1. the aqueous cleavage of the Si-N bond of Si(NH2)3-NHSiH3 (a cluster model of silicon nitride) by H2O2 (keeping its O-O bond), 3 further explicit waters, etchant at 1 mol/L, associative path: LC-ωPBE-D3(BJ)/SMD//B3LYP-D4 (remark: this method missed its lab check; the change with temperature is unreliable; ωB97M-V's Si-N barriers are far below those from measured etch rates) log10 of the Eyring rate per bond in s⁻¹ (80 °C, 1 mol/L of etchant) 3.4
2. H2(a) → 2 H(a) over Mo(110) predosed with F to 10.7 atoms/nm², cell cross-section 1.12 nm^2: rev-vdW-DF2 (remark: the layer has a lower arrangement that the search missed) H-H distance in the transition state (breaking bond) 1.02 Å, magnitude of the transition state's imaginary frequency (rigid slab) 600 cm-1, net Bader charge on the adsorbate in the transition state -0.23 e, zero-point correction to the forward barrier -0.08 eV
3. bare W(110) vs. a-SiO2 (4.1 OH/nm²), initial uptake of bis(cyclopentadienyl)dimethylhafnium after the inhibitor trimethoxy(propyl)silane (100 Pa; a layer with a one-molecule gap in each cell wherever it stays), precursor gas at 10 Pa: transition-state theory on rev-vdW-DF2//r2SCAN+rVV10 (no better than guessing on published processes) (remark: this method missed its lab check on sticking probabilities; first steps on ideal surfaces, not a film's selectivity; one patch of a glass that a learned potential made; the limits are for a further step that takes 1 s or no time; the slab has a lower form; this approach missed its lab check on selectivity) lower limit of log10 of the uptake rate on W(110) over that on SiO2 (150 °C) -9.5, upper limit of log10 of the uptake rate on W(110) over that on SiO2 (150 °C) 0.0
4. organosilicate glass (SiCOH) with CH3/Si = 1 (Si22C22O33H66 model), reaction Si-O + HCl → Si-Cl + H-O of one molecule with one Si-O bond, at one 1.64 Å bond picked for a low transition state, with the attacked Si bonded to O at 1.61, O at 1.64, O at 1.64 and C at 1.84 Å, and the leaving O to 2 Si at an angle of 127° to the bond: r2SCAN+rVV10 (remark: not checked against measurements; the glass is a bond-switching model) energy of the molecule beside the bond before it reacts (relative to the free gas and the empty glass) -0.49 eV
5. the aqueous cleavage of the Si-N bond of Si(OH)3-NHSiH3 (a cluster model of silicon nitride) by F⁻ with NH4⁺, 3 further explicit waters, etchant at 1 mol/L, its parts already together, associative path: B3LYP-D4/C-PCM (remark: this method missed its lab check; ωB97M-V's Si-N barriers are far below those from measured etch rates) Gibbs energy rise at 25 °C (between the two points that set ωB97M-V's barrier) 53.4 kJ/mol
6. rutile GeO2, Cu-for-Ge substitution (CuGe): DFT-HSE06 (remark: this charge state isn't settled) distance from the Cu atom to its nearest neighbour, O (charge +1) 1.93 Å, displacement of the Cu atom from the lattice site (charge +1) 0.00 Å, distance from the Cu atom to its nearest neighbour, O (charge 0) 1.90 Å, displacement of the Cu atom from the lattice site (charge 0) 0.05 Å, distance from the Cu atom to its nearest neighbour, O (charge -1) 1.94 Å, displacement of the Cu atom from the lattice site (charge -1) 0.00 Å
7. polar Pca2_1 HfO2(111) slab between the (0001) faces of two ruthenium electrodes shorted together, 6-cation-layer monodomain film, sharp interfaces, hcp Ru electrodes strained to the film lattice, P referenced to cubic fluorite: r2SCAN+rVV10 (remark: not checked against measurements) out-of-plane zero-field polarization of the structure in the film's middle (counted from cubic fluorite) 34.6 μC/cm², electric displacement field in the film's middle 35.2 μC/cm², out-of-plane strain in the film's middle (relative to the bulk at the same in-plane lattice) 0.0 %, mean out-of-plane polar cation-anion offset in the bulk 0.17 Å
8. BN* dissociation to B* and N* on the Si-terminated TaSi2(10-12) surface: rev-vdW-DF2 (remark: this method missed its lab check) activation barrier from the adsorbed reactant 0.88 eV
9. threefold-coordinated Ga atom with one dangling bond and three N neighbours, near the interface between Si3N4 and the polar faces of Al0.25Ga0.75N, 0.6 Å into the Al0.25Ga0.75N from interface 1, the metal face, (0001), of Al0.25Ga0.75N against Si3N4, total charge 0, reaction: Ga• + H2 → Ga-H + H: DFT-r2SCAN (remark: one path at one site in one model; the released atom ends up bonded, not free; an end point may not be fully relaxed; more than one step, with one saddle converged; the path dips below its start; only H's modes are counted; not checked against measurements) zero-point correction to the forward barrier (with hydrogen) -0.172 eV, zero-point correction to the forward barrier (with deuterium) -0.121 eV, zero-point correction to the reverse barrier (with hydrogen) -0.085 eV, zero-point correction to the reverse barrier (with deuterium) -0.060 eV, zero-point correction to the reaction energy (with hydrogen) -0.086 eV, zero-point correction to the reaction energy (with deuterium) -0.061 eV
10. amorphous-phase InGaZnO4, Ga atom (with a share of the trapped electrons; neighbours O at 1.87, 1.90 and 1.93 Å; nearest metal Zn at 2.62 Å; 1.82 Å from the defect) at an O vacancy (charge 0; the missing O was bonded to 1 Ga and 3 Zn; nearest metals Zn at 1.7 Å, Zn at 1.8 Å, Ga at 1.8 Å, Zn at 2.6 Å and In at 3.4 Å): LAK ΔSCF on r2SCAN geometries (remark: not checked against measurements; a learned potential made the glass) core-level Ga 2p binding-energy shift (relative to its element's mean in the defect-free film) -0.24 eV
11. O vacancy next to 2 substitutional N on 2 neighboring O sites, near the interface of amorphous Al2O3 on amorphous InGaZnO4, depth in a-Al2O3 = 0.4 Å, relative to interface 2: DFT-r2SCAN (remark: one site in one model; includes a wider rearrangement of the stack; an unsure charge correction; a lower structure may be missing; a nearby site is lower; a lower state of another sort isn't counted; not checked against measurements) passivation reaction energy (negative if exothermic) exchanging atoms with N2 molecules and O2 molecules (Fermi level at mid-gap of amorphous InGaZnO4) 6.37 eV
12. dissociation of star-shaped C4* into CCC* and C* on Ru(0001), star-C4: three bare carbon atoms around a fourth: rev-vdW-DF2 (remark: not checked against measurements) reaction energy (each species adsorbed separately) -0.64 eV
13. Al2Ca (space group Fd-3m, no. 227), Al–Ca vacancy pair: RPBE (remark: not checked against measurements) binding energy (positive if they attract) (Al vacancy and Ca vacancy) 0.21 eV
14. HfZrO4 (space group Pc, no. 7), C-for-O substitution paired with a C-for-O substitution (CO–CO), polar orthorhombic phase, Hf and Zr in alternate (001) planes, charge -2, at a 4-fold site of O and a 3-fold site of O, C1 symmetry, local vibrational mode: the 2nd highest of 2, an asymmetric Hf-C-Zr stretch: DFT-r2SCAN (remark: its lab check passed, but had no case like this; may lie within the host's longitudinal optical band) harmonic wavenumber 798 cm-1, harmonic wavenumber (¹⁸O in place of ¹⁶O at a nearby O) 796 cm-1
15. indium gallium oxide (amorphous, 3 In per 1 Ga), O atom (bonded to 3 In and 1 Ga at 1.87 to 2.51 Å), pristine structure from quench run 1: HSE06 on r2SCAN geometries (remark: such values missed their lab check; a learned potential made the glass) quadrupole coupling C_Q of ¹⁷O -3.34 MHz
16. 2×1-reconstructed Si(100) with both atoms of each dimer terminated by one H apiece, reaction GeCl4 → GeCl3* + Cl*, surface cell area 1.18 nm², p = 10 Pa: transition-state theory on optB88-vdW//r2SCAN+rVV10 (remark: r2SCAN+rVV10 missed its lab check on sticking probabilities; with estimated vibrations) log10 of the rate constant of the reaction from the adsorbed state in s⁻¹ (250 °C) -7.6
17. [Ni(C2H8N2)(H2O)4]²⁺(aq), octahedral, triplet, ligand bound by 2 amine N; ligand, in any protonation state: ethylenediamine: B3LYP-D4/C-PCM with no outer waters highest harmonic wavenumber 3828 cm-1
18. gas-phase reaction TiCpI3 → TiCpI2 + I: ωB97M(2)//PBE0-D3(BJ) bond dissociation enthalpy at 298 K 237.2 kJ/mol
19. Ir(110): DFT-PBEsol work function 5.07 eV
20. uncovered (111) face of copper, surface Cu atom (bonded to H and 9 Cu, and to Si of the adsorbate; 0.1 Å above the adsorbate-free surface's top heavy atom) beside reacted SiHCl3 (split into Cl2HSi (on Cu) and Cl (on Cu)), at a coverage of 1.14/nm²: RPBE ΔSCF on r2SCAN+rVV10 geometries (remark: its lab check passed, but had no case like this; other products may be lower) core-level Cu 2p3/2 binding energy (from the Fermi level, calibrated to one measured line) 933.11 eV, core-level Cu 2p3/2 binding-energy shift (relative to the substrate's own line) 0.30 eV
21. Mg replacing Al in the Mo(110) / a-Al2O3 / Mo(110) stack with 6.2 O atoms per nm² in excess, 2.5 Å from the outer electrode plane, interface 1, nearest neighbours 5 O, 8.9×10¹³ per cm²: DFT-r2SCAN (remark: one site in one model) number of Bader electrons that the electrode gains from the defect -0.38, length of the Mg atom's shortest bond, to O 1.93 Å, Bader charge of the Mg atom 1.75 e
22. a-In–Ga–Zn–O with cation ratio In:Ga:Zn = 5:1:6, O atom (bonded to 2 In and 2 Zn at 2.01 to 2.32 Å), pristine structure from quench run 2: DFT-r2SCAN (remark: such values missed their lab check; a learned potential made the glass) quadrupole coupling C_Q of ¹⁷O 1.96 MHz, field-gradient asymmetry η 0.28
23. gaseous Ti(NMe2)3(OSiMe3): PBE0-D3(BJ) Ti-N distance (centre to ligand) 1.890 Å, Ti-O distance (centre to ligand) 1.826 Å, intrinsic atomic orbital charge on the central Ti 1.37 e, Bader charge on the central Ti 2.17 e
24. one Se atom on free-standing monolayer h-BN with a divacancy: transition-state theory on rev-vdW-DF2 on r2SCAN+rVV10 geometries (remark: not checked against measurements; bonds of the sheet break open; only between two bound sites, not for getting free; leaving the opening costs more; rough, by a factor of ten or more; no tunnelling) log10 of the rate of crossing the barrier through the sheet in s⁻¹ (from where it lands, 25 °C) 4.9, log10 of the rate of crossing the barrier through the sheet in s⁻¹ (from where it lands, 400 °C) 9.2